Calculated properties

Ru4Pb3Si in No. 146
functional: PET-OMat-S (machine-learned potential)
single-crystal elastic constant C44: 20.05 GPa
isotropic Poisson ratio (VRH): 0.376
aggregate compressional wave velocity V_P: 3.563 km s⁻¹
v_t (polycrystal): 1.590 km s⁻¹
elastic Debye temperature θ_D: 203.6 K

Zn5SeTe4 in No. 160
functional: Stillinger-Weber (force field)
single-crystal elastic constant C44: 22.63 GPa

TaSiC2 in P63mc
functional: SevenNet-0 (machine-learned potential)
remark: doubtful: it relaxed to a cell whose proportions differ from the given one's by over 8%
single-crystal elastic constant C44: 71.37 GPa

InSc2N3 in P-3m1
functional: PET-MAD-S 1.6+D3(BJ) (machine-learned potential)
single-crystal elastic constant C44: 113.6 GPa
isotropic Poisson ratio (VRH): 0.226
aggregate compressional wave velocity V_P: 8.030 km s⁻¹
v_t (polycrystal): 4.779 km s⁻¹
elastic Debye temperature θ_D: 696.7 K